Computed values

Crystal & Symmetry & Case & Functional & Remark & Result \\
\hline
K2SrSnTe4 & I-42m, No. 121 & +1.5% [100] uniaxial strain & GGA-PBEsol & - & lowest q = 0 optical phonon frequency ν_opt (minus sign if imaginary) 46.61 cm⁻¹ \\
GaAl6P4As3 & R3m & +2% biaxial strain in the (11-20) plane, other dimensions held & GGA-PBEsol & without LO-TO splitting & ω_max(Γ) 439 cm⁻¹ \\